At the r²SCAN level, Pd on Ru's site at the top of the slip by 1/3[-12-10] on (10-10) in Ru in P63/mmc (remark: not checked against measurements; the reference site may not be converged) shows a ΔE_seg (site adjacent to the fault plane, nearest position, negative = segregation favored) of -0.344 eV. According to transition-state theory on ωB97M-V//PBE0-D3(BJ), the gas-phase reaction Zn(NMe2)2 → ZnH(NMe2) + MeN=CH2 (remark: not checked against measurements) has a log10(k∞/s⁻¹) at 200 °C of -6.1, a log10(k∞/s⁻¹) at 300 °C of -2.6 and a log10(k∞/s⁻¹) at 400 °C of -0.1. According to ωB97M-V//ωB97X-D3(BJ), the gas-phase dissociative ionization e⁻ + YFCl2 → YCl2 + F⁺ + 2 e⁻ (remark: not checked against measurements) has a minimum energy thermochemically required for the reaction at 0 K of 24.26 eV. According to rev-vdW-DF2, I adlayer on the mixed Al/Ir-terminated IrAl(110) surface (A = 1.02 nm²) has an eΦ at an adsorbate coverage of 3.9 per nm² of 4.55 eV, an average net Bader charge on each adsorbate at 3.9 nm^-2 of -0.25 e, an eΦ at an adsorbate coverage of 4.9 per nm² of 4.80 eV, an average net Bader charge on each adsorbate at 4.9 nm^-2 of -0.30 e, an eΦ at an adsorbate coverage of 5.9 per nm² of 4.98 eV and an average net Bader charge on each adsorbate at 5.9 nm^-2 of -0.33 e. At the harmonic transition-state theory on optB88-vdW//rev-vdW-DF2 level, the reaction Co(iPr-dad)2* → Co(CH3CH(CH3)NCHCNCH(CH3)CH3)(iPr-dad)* + H* on Co/Si-terminated CoSi(100) (iPr-dad: 1,4-diisopropyl-1,4-diazabutadiene) (remark: the same calculation in rev-vdW-DF2 missed its lab check on barriers; an adsorbed state has a lower form, perhaps behind a barrier) shows a log10 of the forward rate constant in s⁻¹ at 200 °C of 7.3, a log10 of the forward rate constant in s⁻¹ at 300 °C of 8.7 and a log10 of the forward rate constant in s⁻¹ at 400 °C of 9.6. According to HSE, a vacancy of Al next to interstitial H in wurtzite AlN in P63mc (charge -1, spin 1/2, about Cs symmetry, nucleus: Al with 4 N at 1.89 to 1.91 Å, 2.8 Å from the atom with the most spin) has a ²⁷Al C_Q of 2.36 MHz, a η of 0.42, a net spin within the atom's Voronoi cell of -0.002 electrons and a p-orbital spin population in the atom's PAW sphere of -0.002 electrons. According to r²SCAN, an In atom (bonded to 6 O; 3.15 Å from the defect) at interstitial H (charge -1; as H on metal; nearest metals In at 1.9 Å, Zn at 1.9 Å, Zn at 3.0 Å, In at 3.1 Å and In at 3.3 Å) in amorphous In-Ga-Zn-O (In:Ga:Zn = 5:1:6) (remark: such values missed their lab check, which had only other elements; a learned potential made the glass; usually not the lowest form at this charge) has a C_Q (e²qQ/h) of ¹¹⁵In of -182 MHz and a quadrupole asymmetry parameter η of 0.55. At the CCSD(T)//ωB97X-D3(BJ) level, the electron-induced heterolytic cleavage IrO2Br → IrO2⁺ + Br⁻ in the gas phase (remark: not checked against measurements; some of this molecule's thresholds have a large triples correction) shows a minimum energy thermochemically required for the reaction at 0 K of 10.07 eV. According to r2SCAN+rVV10//rev-vdW-DF2, CHOH adsorbed on Ni/Si-terminated NiSi(010) (axes b < a < c) (remark: the same calculation in rev-vdW-DF2 missed its lab check) has an E_form (ref. CH4(g), H2O(g), H2(g)) of 0.98 eV. According to a mean-field microkinetic model on rev-vdW-DF2 (worse than guessing on published processes), thermal atomic layer deposition of iridium on Ir(111) with Ir(EtCp)(CO)₂ as the precursor and H2O2 as the co-reactant (doses: 10 Pa for 2 s then 100 Pa for 10 s, with 5 s purges) (remark: this model missed its lab check; the precursor already loosens a ligand as it lands; the model has no sink for the precursor's carbon, so any that stays limits growth; rests on which adsorbates are assumed to crowd each other; the precursor may go on decomposing, so the real window may end far lower; the film may be impure; near this end, may be a numerical spike; near this end, the outcome rests on a by-product's vapour pressure, which is very unsure) has a T_min of the ALD window (scan range 50–400 °C) of 325 °C. At the rev-vdW-DF2 level, one Rh atom on substrate-free monolayer 1H-TaS2 with an isolated O_S point defect in the top S sublayer (saddle-point geometry for through-sheet diffusion) shows a shortest rhodium–sulfur distance of 2.42 angstrom and a sheet distortion energy (E_dist) of 3.54 eV. According to RPBE on r2SCAN geometries, diffusion of interstitial Co in tantalum nitride in P-6m2, no. 187 (remark: not checked against measurements) has a 3D migration barrier of 4.05 eV and an E_sol of Co at the highest saddle point (μ_Co = E_bulk) of 10.38 eV. At the r²SCAN level, an O atom (bonded to 2 In and 2 Zn at 2.00 to 2.18 Å) in amorphous In-Ga-Zn-O (In:Ga:Zn = 5:1:3) (defect-free quenched configuration #1) (remark: such values missed their lab check; a learned potential made the glass) shows a ¹⁷O quadrupole coupling constant (C_Q) of 1.05 MHz and a quadrupole asymmetry parameter η of 0.21. According to harmonic transition-state theory on rev-vdW-DF2, the reaction MoOCl4* + H* → MoOCl3* + HCl* on Si-terminated Mo5Si3(110) (remark: this method missed its lab check on barriers; a bond is so stretched that an adsorbate may be little more than its pieces) has a log10(k_rev/s⁻¹) at 300 °C, per site at unit coverages of 0.2. According to transition-state theory on r2SCAN+rVV10, dimethylbis(methylcyclopentadienyl)hafnium adsorbed on a full inhibitor layer of aniline (bound by aniline → C6H6N* + ½ H2; 2.0 per nm²), less one molecule per cell, on bare W(110) (1.48 nm² cell, gas at 10 Pa) (remark: not checked against measurements; with estimated vibrations) has a common logarithm of the fraction of sites occupied by the intact molecule at equilibrium at 250 °C, disregarding reactions of -0.2. According to rev-vdW-DF2, Ga2(NiPr2)2H4 in the solid state (molecular crystal, C2/c symmetry, primitive-cell Z = 2, hypothetical structure with the Al analogue as template) has a mass per unit volume of 1.420 g/cc, a unit-cell length along the unique axis of 15.410 angstrom and a lowest zone-center optical phonon frequency of 9 cm^-1.